the rhombohedral MgPb₃S₄ (112̄0) surface in R3̄m (film 10.1 angstroms in thickness) was studied in LDA, where its IP equals 4.77 eV.

the rhombohedral MgCrO₃ (0001) surface in R3̄ (film 9.1 angstroms in thickness) was studied in HSE06, where its IP equals 8.26 eV.

The (100) surface of Cu2InAlSe4 in I-42m (14.2 Å film) was studied in vdW-DF2, where its IP equals 4.94 eV.

A thin (112̄0)-oriented layer of SrGeF (film thickness ~8 Å, plane indexed on the ordered lattice) was studied in rMS-RPBEl, where its IP equals 3.11 eV.

the brookite TiO₂ (010) surface in Pbca (film 4.6 angstroms in thickness) was studied in PBEsol, where its IP equals 8.09 eV. Measurements on TiO2 (phase not stated) find an ionisation energy of 7.3 eV.

Within PBEsol, the rhombohedral ordered Cd₀.₇₅Zn₀.₂₅S (112̄0) surface in R3m (film 4.0 angstroms in thickness) is found to have an IP of 6.02 eV.

Within PBEsol, the trigonal Cr₂InCl₆ (112̄0) surface in P3̄1m (film 6.2 angstroms in thickness) is found to have an IP of 5.42 eV.

A nanosheet of ZrTi₂Sn₂S₁₀ was studied in LDA, where its IP equals 6.44 eV.

A nanosheet of rhombohedral TeSe₂ in R3̄m (2-layer) was studied in MGGAC, where its IP equals 5.90 eV.

the monoclinic ordered Mg₀.₂₅Zn₀.₇₅O (001) surface in C2/m (film 11.1 angstroms in thickness) was studied in PBEsol, where its IP equals 5.96 eV.

Within r2SCAN, the Br(I) defect (2-fold site) in a sheet of ScOI (25% Br-doped) (remark: doubtful) is found to have an IP of 6.14 eV.

the trigonal Hg₃S₂Se (112̄0) surface in P3m1 (film 4.2 angstroms in thickness) was studied in r²SCAN+D4, where its IP equals 5.65 eV.

the rhombohedral Cd₄HgSTe₄ (112̄0) surface in R3m (film 6.8 angstroms in thickness) was studied in PBEsol, where its IP equals 5.26 eV.

the scheelite-type LiBiF₄ (001) surface (film 5.6 angstroms in thickness) was studied in HSE06, where its IP equals 8.61 eV.

Within sX-LDA, the rhombohedral GeHfO₃ (112̄0) surface in R3m (film 11.5 angstroms in thickness) is found to have an IP of 6.12 eV.

A thin (001)-oriented layer of RhAsTe (~12 Å thick, outermost As replaced by Sb) was studied in PBEsol, where its IP equals 4.82 eV.

the monoclinic ScSe₂ (001) surface in C2/m (film 20.9 angstroms in thickness) was studied in PBEsol, where its IP equals 4.98 eV.

A nanosheet of orthorhombic HoSI in Pmmn (1-layer) was studied in rVV10, where its IP equals 6.44 eV.

the orthorhombic YGe₂NbO₆ (010) surface in Amm2 (film 6.2 angstroms in thickness) was studied in PBEsol, where its IP equals 6.25 eV.

Within r2SCAN, the orthorhombic CoPSe (001) surface in Pbca (film 11.1 angstroms in thickness) is found to have an IP of 5.07 eV.

Within HSE06, the (110) surface of Sr2ZnPAs in Cmc21 (16.3 Å film) is found to have an IP of 3.00 eV.

Within HISS, the (100) surface of SmScO3 in Pnma (5.7 Å film) is found to have an IP of 7.19 eV.

the orthorhombic AgNbSe₃ (100) surface in Cmcm (film 3.5 angstroms in thickness) was studied in HISS (remark: doubtful: this k-mesh is coarse for a metal), where its IP equals 6.65 eV.

Within HSE06, the (11-20) surface of Sr2CoCuP2 in P-6m2 (3.9 Å film) is found to have an IP of 3.78 eV.

Within PBEsol+D3(BJ), the (11-20) surface of Ga3AlP3Sb in R3m (4.0 Å film) is found to have an IP of 5.41 eV.

the beta-CsBiS₂ (001) surface (film 3.6 angstroms in thickness) was studied in r2SCAN, where its IP equals 4.53 eV.

Within rVV10, a nanosheet of monoclinic ordered HfS₀.₅Se₁.₅ in P2/m (2-layer) is found to have an IP of 5.79 eV.

Within vdW-DF3-opt2, the (110) surface of SrPbSe2 in P4/mmm (9.2 Å film) is found to have an IP of 4.54 eV.

Within r²SCAN+SOC, the rhombohedral BaPt₃ (112̄0) surface in R3̄m (film 4.5 angstroms in thickness) is found to have an IP of 4.52 eV.

the orthorhombic perovskite YScO₃ (001) surface (film 8.1 angstroms in thickness) was studied in PBEsol, where its IP equals 5.93 eV.

the monoclinic Pb₆S₂SeTe₃ (010) surface in C2/m (film 13.2 angstroms in thickness) was studied in HISS, where its IP equals 5.19 eV.

the rhombohedral PbSnSSe (112̄0) surface in R3m (film 4.2 angstroms in thickness) was studied in r2SCAN (remark: doubtful: the cells may differ in a second way, such as a distortion that only some of them made, so their differences needn't come from the stated change), where its IP equals 4.77 eV.